DFT results

triclinic NaMn(CO3)2 (space group P-1, No. 2) by r2SCAN+U shifted to the HSE06 gap => onset of direct absorption at 1 per μm 3.05 eV, theoretical onset above band gap 0.06 eV, onset of direct absorption at 10 per μm 3.64 eV, direct absorption at 589 nm 0.00 per μm, efficiency of an ideal solar cell 0.5 μm thick by direct absorption 2.1 %
tetragonal Mg4Sn5 (space group I4/mmm, No. 139) by DFT-r2SCAN => volume 24 Å³ per atom
Nb5Pd4Pt (space group P4/mmm) by DFT-r2SCAN => mean Bader basin volume (Nb) 14.2 Å³, mean Bader basin volume (Pd) 17.8 Å³, mean Bader basin volume (Pt) 18.9 Å³
K2GeTeO6 (space group R3) by DFT-r2SCAN => electron mass (in the ab plane) 0.44 m_e, electron mass (along c) 0.86 m_e
hexagonal Sc3PtZn3Si2 (space group P-62m, No. 189) by DFT-r2SCAN => electrons per atom (filled shells, Sc 3d) 2.0, band centre from the Fermi level (filled shells, Sc 3d) -2.09 eV, electrons per atom (filled shells, Pt 5d) 9.2, band centre from the Fermi level (filled shells, Pt 5d) -3.48 eV, electrons per atom (filled shells, Zn 3d) 9.9, band centre from the Fermi level (filled shells, Zn 3d) -7.37 eV
Y4Sc2C3S3 (space group C2/c) by DFT-r2SCAN => theoretical band gap 0.3 eV
trigonal RbSnVCl6 (space group P312, No. 149) by r2SCAN+U+rVV10 => formation energy -1.5 eV per atom
Ti6Si2S (space group P-62m) by DFT-r2SCAN => mean Bader charge (Ti) 1.00 e, mean Bader charge (Si) -2.01 e, mean Bader charge (S) -1.97 e